Calculated properties

formula; symmetry; functional; energy of formation [eV/atom]
TiVSi2; P2/m, No. 10; DFT (PBEsol); -0.5
In2GaAlSbP3; Pm, No. 6; DFT (PBEsol); -0.3
TaTi2Mo3; P4/mmm, No. 123; PET-MAD-S 1.6 (machine-learned potential); -0.1
Sc3CoAl3Sn2; P-62m, No. 189; GAM; -0.3
WGe5C6; C222; r2SCAN+SOC; 0.5
Sc3AgAl2; P4/mmm, No. 123; SevenNet-l3i5 (machine-learned potential); -0.4
TaRuSi; Cmcm, No. 63; MACE-MPA-0 (machine-learned potential); -0.6
Li2Tl2STeSe2; P1, No. 1; r2SCAN meta-GGA; -0.7